Computed values

Within r2SCAN+rVV10, pyrite-type CdSe2 (Pa-3) is found to have a computed band gap Eg of 1.0 eV.